compound	symmetry	functional	remark	formation energy per atom [eV/atom]	expt.
BiSnAuPd	P3m1	DFT (r2SCAN)	-	-0.23	-
Al$_{4}$Ga$_{8}$AsPSb$_{10}$	Cm	DFT (PBEsol)	-	-0.13	-
CuPt$_{2}$Mo	P4/mmm	DFT (LDA)	doubtful: it includes the strain energy of another functional's geometry	-0.30	-
Zn$_{3}$Hg$_{2}$SeS$_{3}$Te	Pm	DFT (r2SCAN)	-	-0.53	-
InAu$_{4}$Sc$_{5}$	P4/mmm	PET-MAD-S 1.6 (machine-learned potential)	-	-0.78	-
MnCrV$_{4}$	P4/mmm	hybrid DFT (HSE06)	doubtful: it includes the strain energy of another functional's geometry	0.24	-
BiNa$_{6}$K$_{6}$Sb$_{3}$	Cm	SG4	doubtful: it includes the strain energy of another functional's geometry	-0.36	-
MnRbFrF$_{6}$	F$\bar{4}$3m	hybrid DFT (HSE06)	-	-2.78	-
Ni$_{3}$PtSi$_{4}$	P2$_{1}$/m	SevenNet-0 (machine-learned potential)	-	-0.55	-
AgInSiSe4	I-4	PET-OMat-S+D3(BJ) (machine-learned potential)	-	-0.40	-
Sn$_{4}$PbSeTe$_{4}$	I4/mmm	SevenNet-0 (machine-learned potential)	-	-0.37	-
RuMo$_{5}$Nb$_{6}$	Immm	r2SCAN+D3(BJ)-ATM	-	-0.19	-
Pd$_{4}$Pt$_{5}$	Immm	MACE-MPA-0 (machine-learned potential)	-	-0.03	-
NbTaSc$_{2}$Ge$_{2}$	P$\bar{4}$m2	hybrid DFT (HSE06)	doubtful: it includes the strain energy of another functional's geometry	-0.72	-
Zr$_{7}$HfC$_{4}$N	R3m	BEEF-vdW	doubtful: it includes the strain energy of another functional's geometry	-0.91	-
Mo$_{4}$WGe$_{10}$	Fmmm	DFT (LDA)	doubtful: it includes the strain energy of another functional's geometry	-0.15	-
Mg2SiGeP2As2	C2	DFT (r2SCAN)	-	-0.42	-
RuSrSb$_{2}$	P4/nmm	optB86b-vdW	doubtful: it includes the strain energy of another functional's geometry	-0.52	-
CdCs$_{2}$GeSO$_{3}$	P1	MACE-MPA-0 (machine-learned potential)	-	-1.45	-
PtTaSi	Pnma	hybrid DFT (HSE06)	-	-0.86	-
MgScIr4Ga2	P4/mmm	MACE-MPA-0 (machine-learned potential)	-	-0.62	-
Cs2HgF4	I4/mmm	WC	doubtful: it includes the strain energy of another functional's geometry	-2.40	-
Ge$_{4}$Sn$_{4}$Se$_{3}$STe$_{4}$	Pm	DFT (r2SCAN)	doubtful: it includes the strain energy of another functional's geometry	-0.20	-
Co$_{2}$TaB$_{4}$	Immm	DFT (LDA)	doubtful: it includes the strain energy of another functional's geometry	-0.60	-
Ag$_{5}$Mg$_{5}$SrBa	Pmmm	WC	-	-0.25	-
AlCu$_{11}$	P$\bar{6}$2m	BEEF-vdW	doubtful: it includes the strain energy of another functional's geometry	-0.03	-
BiSnCu$_{2}$Au$_{2}$	I4mm	DFT (r2SCAN)	-	0.00	-
Al$_{4}$RhY$_{2}$Ge$_{2}$	I4/mmm	hybrid DFT (HSE06)	doubtful: it includes the strain energy of another functional's geometry	-0.89	-
SbAs$_{3}$Se$_{6}$	Pmc2$_{1}$	rev-vdW-DF2	-	-0.14	-
Na2ThAs2	P-3m1	hybrid DFT (HSE06)	-	-1.00	-
HgCd$_{3}$S$_{2}$Te$_{2}$	P3m1	BEEF-vdW	doubtful: it includes the strain energy of another functional's geometry	-0.38	-
chromium(III) oxychloride	Pmmn	DFT (r2SCAN)	doubtful: it includes the strain energy of another functional's geometry	-1.99	formation enthalpy = -566.47 kJ/mol (298 K)